DFT results

crystal  case  theory  remark  result
O vacancy with 2 added H atoms near the amorphous Al$_{2}$O$_{3}$/amorphous InGaZnO$_{4}$ interface  1.2 Å deep in a-Al$_{2}$O$_{3}$, measured from interface 1  DFT (r2SCAN)  one site in one model; includes a wider rearrangement of the stack; not checked against measurements  energy released on binding 2 free H atoms at constant charge 0 3.24 eV
clean TiN(100)  surface N atom (bonded to 5 Ti, and to Zr of the adsorbate; 0.2 Å above the adsorbate-free surface's top heavy atom) beside intact adsorbed ZrCp(NMe2)3, surface concentration Γ = 0.86 nm⁻²  r²SCAN+rVV10  -  shortest N–Ti bond length 2.14 Å; longest N–Ti bond 2.24 Å; r(N_surf–Zr_ads) 2.39 Å
N_O substitution in the TiN(001)/amorphous Al$_{2}$O$_{3}$/TiN(001) sandwich containing 5.2 extra O per nm²  1.9 Å from the outermost atomic plane of the electrode at interface 1, coordinated by 2 Al and 1 Ti, 8.6×10¹³ cm⁻²  LAK  one site in one model; not checked against measurements  defect formation energy at the electrode Fermi level, referenced to N$_{2}$ and O$_{2}$ molecules 3.72 eV
Si(111) with top-site Cl termination (one Cl per top Si atom) and 0.9 F per nm² substituted for Cl  removal of one surface atom as SiF(g), 1.15 nm^2 surface supercell  RPBE//r²SCAN+rVV10  not checked against measurements; an upper bound  energy required for removal at the least strongly held site found, any ligands being taken from the surface 5.04 eV
gas-phase dissociation InCpMe → InCp + CH3  -  r²SCAN-D4//ωB97X-D3(BJ)  not checked against measurements  bond dissociation energy at 0 K 0.18 eV
amorphous In-Ga-Zn oxide (In:Ga:Zn = 1:3:2)  Ga atom (neighbours O at 1.84, 1.86 and 1.86 Å; nearest metal Ga at 2.85 Å; 1.84 Å from the defect) with the most spin in its sphere at an O vacancy holding one H (charge 0; as H on metal; the missing O was bonded to 3 Ga; nearest metals Ga at 1.8 Å, Ga at 1.8 Å, Ga at 2.0 Å, Ga at 3.5 Å and Zn at 3.5 Å)  DFT (r2SCAN)  not checked against measurements; a learned potential made the glass; it may ionize in a larger cell; this method's Ga and In couplings were 30 to 70% too small in two measured radicals; the isotropic part lacks core polarization; this form is never the stable one in HSE06  isotropic average Tr(A)/3 of the ⁶⁹Ga hyperfine tensor 1508 MHz; smallest-magnitude principal value of the ⁶⁹Ga hyperfine tensor 1454 MHz; ⁶⁹Ga hyperfine principal value (intermediate in magnitude) 1455 MHz; principal ⁶⁹Ga hyperfine coupling constant of largest magnitude 1616 MHz
monoclinic (P21/c) ZrO2 with Al on 6.25% of the cation sites and compensating vacancies on 1.56% of the O sites  clamped to the polar phase's (001) plane at -3% biaxial strain, in its own lowest orientation, one quasi-random Zr30Al2O63 cell  DFT (r2SCAN)  not checked against measurements  energy difference from the polar Pca2_1 film, E − E$_{film}$(Pca2_1) -37.0 meV per formula unit
bixbyite yttrium(III) oxide  boron interstitial defect, in the lowest-lying minimum on its diffusion path  hybrid DFT (HSE06)  a rival form or path lies close; not checked against measurements  lowest eigenvalue of the elastic dipole tensor in charge state +3, with the Fermi level at the VBM (positive for lattice expansion) 7.9 eV; middle of the three eigenvalues of the elastic dipole P, charge state q = +3, Fermi level pinned at the VBM, P > 0 for expansion 11.9 eV; elastic dipole tensor, max. principal value (q = +3, E$_{F}$ at VBM, > 0 for expansion) 14.3 eV
loss of one F atom from adsorbed SiF$_{2}$N(CH$_{3}$)$_{2}$ to the surface, forming SiFN(CH$_{3}$)$_{2}$* and F*, on Si-terminated TaSi$_{2}$(10$\bar{1}$2)  -  r²SCAN+rVV10//rev-vdW-DF2  the same calculation in rev-vdW-DF2 missed its lab check  forward barrier E$_{a}$,fwd, referenced to the adsorbed reactant 1.30 eV
(01$\bar{1}$2)-oriented InF$_{3}$ surface  reaction In(NMe2)* + F* + HNMe2(g) → In(NMe2)2* + HF(g) at a top In atom (originally bonded to 6 F), 1.17 nm^2 surface supercell  rev-vdW-DF2//r²SCAN+rVV10  not checked against measurements  reaction energy ΔE for taking up the ligand 0.77 eV
HfCp2Me2 adsorbed on bare Ru(0001)  non-dissociative adsorption, θ = 0.99 nm⁻²  r²SCAN+rVV10  at best metastable, as a reacted form is lower in r2SCAN+rVV10  substrate deformation energy E$_{def}$,sub 0.21 eV; adsorbate distortion energy 1.05 eV; interaction term of the adsorption energy, with adsorbate and surface in their deformed geometries -3.20 eV; nonlocal vdW term of the adsorption energy -0.94 eV
sphalerite-type AlN with Zn and Zr occupying 25% and 25% of the cation sublattice, respectively  stress-free, Al$_{24}$Zn$_{12}$Zr$_{12}$N$_{48}$ SQS supercell, one configuration  r²SCAN+rVV10  -  Al effective coordination number 3.9; mean bond distance of Al to its bonded neighbours 1.903 Å; Zr effective coordination number 4.0; mean bond distance of Zr to its bonded neighbours 2.062 Å; Zn effective coordination number 3.9; mean bond distance of Zn to its bonded neighbours 2.045 Å
Cr(CO)$_{6}$ adsorbed on the bare (110) facet of Mo  non-dissociative adsorption, θ = 0.89 nm⁻²  r²SCAN+rVV10  -  min. d(C–Mo), adsorbate C to surface Mo 2.13 Å; min. d(O–Mo), adsorbate O to surface Mo 2.12 Å; largest adsorption-induced change in C-O bond length 0.204 Å; largest adsorption-induced change in Cr-C bond length 0.136 Å
the reaction (Cp)* → cyclo[CCHCHCHCH]* + H* on Al-terminated θ-CuAl2(001)  -  RPBE//rev-vdW-DF2  not checked against measurements  reaction energy at infinite separation of the adsorbed species 0.08 eV
Pca2₁ ZrO$_{2}$ with Lu on 12.5% and Nb on 12.5% of the cation sites  stress-free, Zr$_{24}$Lu$_{4}$Nb$_{4}$O$_{64}$ SQS supercell, one configuration  DFT (PBEsol)  not checked against measurements  cell parameter a 5.258 Å; b-axis lattice parameter 5.049 Å; cell parameter c 5.075 Å
rupture of the Si–Si bond in Si(OH)$_{3}$-SiH$_{3}$ (a cluster representing silicon) on acid hydrolysis with H$_{3}$O⁺ in aqueous medium  3 additional explicit H₂O, etchant at 1 mol L⁻¹, associative reaction path  ωB97M-V/C-PCM//B3LYP-D4  this method missed its lab check; probably too high, as the hydronium must stay beside the bond  ΔG of the reactant complex vs. separated reactants (25 °C) 26.7 kJ/mol; Gibbs free energy of the first transition state (Si-O bond formation and H transfer) relative to the separated reactants at 25 °C 86.4 kJ/mol; relative Gibbs energy of the intermediate adduct (25 °C, separated reactants taken as zero) 83.5 kJ/mol; G$_{rel}$ of TS2 (Si–Si scission + 3 H transfers, 25 °C, zero at isolated reactants) 158.2 kJ/mol; relative free energy of the product complex (PC) at 25 °C, with the sum of the isolated reactants set to zero -68.9 kJ/mol
bare W(110)  reaction Mo(C6H6)2 → C12H11Mo* + H* (by C-H scission) at a full inhibitor layer of acetic acid (bound by AcOH → C2H3O2* + ½ H2; 7.4 per nm²), 1.48 nm² cell, gas at 10 Pa  transition-state theory on r²SCAN+rVV10  not checked against measurements; a structure isn't fully relaxed; from a constrained structure, not a true saddle; the final products' energy is unknown; the inhibitors move aside, over an unknown barrier; with estimated vibrations  common logarithm of the net per-site reaction rate in s⁻¹ at 150 °C, competition from other reactions ignored -73.7; common logarithm of the net per-site reaction rate in s⁻¹ at 250 °C, competition from other reactions ignored -59.8; common logarithm of the net per-site reaction rate in s⁻¹ at 350 °C, competition from other reactions ignored -50.2
reaction Ru(CO)* → Ru* + CO* on Ru/Si-terminated CsCl-type RuSi(110)  -  r²SCAN+rVV10//rev-vdW-DF2  this method puts whole depositions too far uphill  reaction energy at infinite separation of the adsorbed species 0.13 eV
OH⁻ + BF(OH) fragmentation channel in DEA to gaseous BF(OH)$_{2}$  -  ωB97M-V//ωB97X-D3(BJ)  not checked against measurements  thermochemical onset at 0 K 4.68 eV
gas-phase reaction W2Br10 → 2 WBr5  -  rev-vdW-DF2//PBE0-D3(BJ)  not checked against measurements; spin-orbit coupling is treated only roughly; a ground state's spin is unsure  298 K dissociation enthalpy 50.3 kJ/mol
the reaction OH* → H* + O* on Ni/Si-terminated NiSi(111)  -  rev-vdW-DF2  not checked against measurements  reaction energy at infinite separation of the adsorbed species -0.51 eV
tin–iodine neutral-atom pair in isolation  most stable electronic state found  scalar-relativistic r²SCAN  -  highest occupied molecular orbital energy at a separation of 2.4 Å -3.92 eV
Cu(111) (clean surface)  RuO4 adsorbed on a full inhibitor layer of pyridine (bound by pyridine → C5H4N* + ½ H2; 4.7 per nm²), simulation cell cross-section 1.48 nm²  rev-vdW-DF2//r²SCAN+rVV10  not checked against measurements; the inhibitors move aside, over an unknown barrier  energy of molecular adsorption, with negative values meaning bound -1.63 eV
CdI2-type rhodium ditelluride  structure optimized with r2SCAN  r²SCAN + Boltzmann transport with a constant mean free path  not checked against measurements; without dispersion, so weakly bound layers or chains may lie too far apart  three-axis average of the transverse orbital MR at a field-mean free path product of 100 T nm 0.78 %; three-axis average of the transverse orbital MR at a field-mean free path product of 1000 T nm 24 %; longitudinal orbital MR ratio [ρ(B) − ρ(0)]/ρ(0) at Bℓ = 100 T nm, three-axis mean 0.59 %; longitudinal orbital MR ratio [ρ(B) − ρ(0)]/ρ(0) at Bℓ = 1000 T nm, three-axis mean 24 %